DFT results

According to rev-vdW-DF2, the Br-precovered (6.4 atoms/nm²) Si termination of tetragonal WSi2(112) with one Cl adatom added (1.24 nm² cell) (remark: the surface itself rearranges; the layer rearranges into a higher form than its reference, and a lower one may exist; the layer has a lower arrangement that the search missed) has a d(Cl_ads–Si_surf), shortest of 2.06 Å.
According to rev-vdW-DF2, Ni-terminated δ-Ni2Si(100) (axes b < a < c) precovered with 15.3 Si per nm² with adsorbed atomic Cl (1.05 nm² cell) has a d(Cl_ads–Si_surf), shortest of 2.14 Å.